| formula | symmetry | functional | result |
|---|---|---|---|
| MgHgSn$_2$P$_4$ | I$\bar{4}$ | DFT-r2SCAN | D$_{calc}$ 4.83 g/cc; ΔE vs. competing phases 36 meV atom⁻¹; E$_{coh}$ 2.99 eV/atom |
| BaZnO$_2$ | P3$_1$21 | DFT-HSE06 | calculated energy band gap 3.9 eV |
| BaGeS$_3$ (001) surface | P2$_1$/c | r2SCAN+rVV10 | E$_{surf}$ 0.6 J/m² |
| F$\bar{4}$3m BeS(110) on P4/nmm Ba$_2$OTe(001) | - | r2SCAN+rVV10 with HSE06 band edges | valence-band offset (BeS minus Ba$_2$OTe) -1.33 eV; conduction-band offset (BeS minus Ba$_2$OTe) 0.336 eV |